Simulation summary

| Crystal | Symmetry | Case | Functional | Remark | Result |
|---|---|---|---|---|---|
| wurtzite GaN | P63mc | substitutional B on the Ga site next to substitutional Be on the Ga site, charge 0, Cs symmetry, local vibrational mode: the 5th highest of 11, in a phonon gap | r2SCAN meta-GGA | - | squared amplitude of the normalised mass-weighted eigenvector on one N atom at a distance of 1.60 Å from the defect B 0.23; squared amplitude of the normalised mass-weighted eigenvector on one N atom at a distance of 1.65 Å from the defect B 0.14; squared amplitude of the normalised mass-weighted eigenvector on one N atom at a distance of 1.66 Å from the defect B 0.13; fractional contribution of the defect's boron atom to the kinetic energy of the mode 0.11; squared amplitude of the normalised mass-weighted eigenvector on one N atom at a distance of 1.67 Å from the defect B 0.10; fractional contribution of the defect's beryllium atom to the kinetic energy of the mode 0.08 |
| non-crystalline In-Zn oxide of metal composition In:Zn = 1:3 | - | O atom (of a hydroxyl; neighbours Zn at 1.99 Å (which has 4 O), In at 2.22 Å (4 O), Zn at 2.42 Å (5 O); H at 0.978 Å; 0.98 Å from the defect) at interstitial H (charge -1; as a hydroxyl; nearest metals Zn at 2.5 Å, In at 2.5 Å, Zn at 2.6 Å, In at 2.7 Å and Zn at 2.7 Å) | LAK ΔSCF on r2SCAN geometries | a learned potential made the glass; it may ionize in a larger cell; metals trap two of the electrons, and in HSE06 such forms are almost never as stable as charge +1; without the cell's charged background, about 0.2 eV higher per unit of positive charge | O 1s core-level shift (CLS) from the mean O binding energy in the pristine film 0.42 eV |
| MgZnO2 (Pmc21) with Ce replacing 6.25% of the Mg atoms, i.e. 1.3×10²¹ Ce atoms per cm³ | - | ordered alloy, periodically repeated neutral dopants, lattice constants fixed at the undoped r2SCAN values, no SOC | LAK on r2SCAN geometries | not checked against measurements | band center of the majority-spin Ce d impurity band in the conduction band relative to E_VBM 6.30 eV; majority-spin conduction-band Ce d level, bottom relative to E_VBM 6.20 eV; E_top − E_VBM of the majority-spin Ce d resonance in the conduction band 6.47 eV; filling of the majority-spin Ce d level in the conduction band 0.0 %; Ce contribution to the Ce d level in the conduction band, majority-spin channel 52 % |
| NiF2 (110) | - | reaction Ni(HCOO)2* → Ni vacancy + Ni(HCOO)2(g) at a top Ni atom (originally bonded to 5 F), 1.20 nm² supercell | r2SCAN+rVV10 | not checked against measurements; another spin state is close in energy | desorption energy (E_des) of the etch product 6.01 eV |
| AlN(0001), with three F for every four top Al atoms | - | O atom (bonded to Mo, and to Al of the surface; one of 2 alike) of intact adsorbed MoO2Cl2, coverage 1.00 per nm² | r2SCAN on r2SCAN+rVV10 geometries | the slab has an unscreened polarization field; a bond of the surface opens | ground-state Bader charge of O -1.00 e; atoms-in-molecules (AIM) charge on O with the core vacancy present and its charge counted -0.67 e; screening electrons gained by the adsorbate with the core hole (Bader count, which overstates charge transfer) 0.20 |
| wurtzite BeO | P63mc | substitutional Mg on the Be site, zero net charge | PBEsol (partly with r2SCAN force constants) + T-matrix | not checked against measurements | lowest frequency of resonant phonon scattering, identified from phase shifts, sharp or broad 6.5 THz |
| non-crystalline Ga-Zn oxide of metal composition Ga:Zn = 5:1 | - | O atom (bonded to 2 Ga and 1 Zn; 2.78 Å from the defect) at an O vacancy (charge +2; the missing O was bonded to 2 Ga and 1 Zn; nearest metals Zn at 2.1 Å, Ga at 2.4 Å, Ga at 2.6 Å, Ga at 2.9 Å and Ga at 3.2 Å) | HSE06 on r2SCAN geometries | such values missed their lab check; a learned potential made the glass | ¹⁷O quadrupole coupling C_Q (eQV_zz/h) 6.74 MHz |
| HfO2 with the monoclinic P21/c structure and dual cation substitution by Ga (9.38%) and V (9.38%) | - | unstressed, disorder represented by a single Hf26Ga3V3O64 quasirandom cell | HSE06 hybrid DFT | not checked against measurements | direction-averaged optical permittivity 4.43 |
| 4H-SiC | - | substitutional vanadium on the Si site next to a Si vacancy, Si(h) and Si(k) sites, total magnetization 2 μ_B (q = -1) and 1 μ_B (q = -2) | HISS + one-dimensional multiphonon theory with HSE06 coupling | the spin is unsure; a lower electronic state was found; from an extrapolated curve; such values missed their lab check badly, and real capture can be far faster | direct nonradiative multiphonon electron capture cross section at T = 300 K, initial charge state -1 4.5e-19 cm² |
| gaseous BiI | - | name: bismuth monoiodide | binary-encounter-Bethe (BEB) theory on G0W0 levels//ωB97X-D3(BJ) | not checked against measurements | electron impact energy at maximum σ_ion 48 eV |
| MgZnO2 | Pmc21 | Ir on Zn's site, an ordered alloy | DD-RSH-CAM | - | minimum Ir–O interatomic distance in charge state 0 2.13 Å; iridium displacement from the lattice site in the 0 charge state 0.03 Å; minimum Ir–O interatomic distance in charge state -1 1.94 Å; iridium displacement from the lattice site in the -1 charge state 0.58 Å |
| clean monoclinic HfO2(001) surface | - | surface Hf atom (bonded to 6 O; 0.8 Å below the adsorbate-free surface's top heavy atom) beside intact adsorbed SiH4, θ = 0.95 nm⁻² | r2SCAN ΔSCF on r2SCAN+rVV10 geometries | its lab check passed, but had no case like this; the surface is metastable, as it has a lower form; at best metastable, as a reacted form is lower; a bond of the surface opens; less sure for a transition metal in a compound | Hf 4f7/2 core-level shift with respect to the substrate line 0.12 eV; initial-state part of BE(Hf 4f7/2) − BE(substrate Hf 4f7/2) -0.04 eV; relaxation contribution to the Hf 4f7/2 chemical shift with respect to the substrate peak 0.16 eV |